First-principles data

Q: What does vdW-DF-cx give for substitutional zirconium in hafnium metal (Hf) [Cmcm, no. 63] (12.5% Zr-doped, under +0.75% (10-10) epitaxial strain)?
A: The density of states within about 0.4 eV of the Fermi level is 0.901 states/eV per atom.

Q: What does PBE give for Si<sub>5</sub>C<sub>3</sub>Ge<sub>2</sub> [Cm, no. 8]?
A: The density of states within about 0.4 eV of the Fermi level is 0.132 states/eV per atom.

Q: What does r²SCAN give for LaLuRh6B4 [P6/mmm]?
A: The density of states within about 0.4 eV of the Fermi level is 0.350 states/eV per atom and the energy of mixing from LaRh3B2 and LuRh3B2 in the P6/mmm structure is 9.936 meV/atom.

Q: What does r²SCAN give for oxygen on the nitrogen site (site 2 of 4) in TiMoN<sub>2</sub> [P3m1, no. 156] (doped with 25% oxygen) (remark: doubtful: the average over energy may be far from the value at the Fermi level itself, and can even change the other way)?
A: The density of states within about 0.4 eV of the Fermi level is 0.488 states/eV per atom.

Task: estimate the AM05 result for copper on the platinum site in cubic Laves phase CaPt<sub>2</sub> (1 out of 16).
Answer: density of states within about 0.4 eV of the Fermi level 0.578 states/eV per atom

Q: What does revPBE give for Mo substituting for Ti (3-fold site) in Ti3AlC2 [P63/mmc] (16.7% Mo) (remark: doubtful: the average over energy may be far from the value at the Fermi level itself, and can even change the other way)?
A: The density of states within about 0.4 eV of the Fermi level is 0.329 states/eV per atom.

Q: What does PBE give for zinc on the silicon site in WGeSi [P4/mmm, no. 123] (doped with 25% zinc)?
A: The density of states within about 0.4 eV of the Fermi level is 0.321 states/eV per atom.

Q: What does PW91 give for VTa<sub>3</sub>Si<sub>4</sub> [Pmm2, no. 25]?
A: The density of states within about 0.4 eV of the Fermi level is 0.436 states/eV per atom.